{"compound": "A15 Ta3Au", "system": "+1% uniaxial strain along [001], other dimensions held", "method": "EAM (force field)", "minimum optical phonon frequency ω_min at the Γ point (imaginary modes negative) [cm^-1]": 64.76}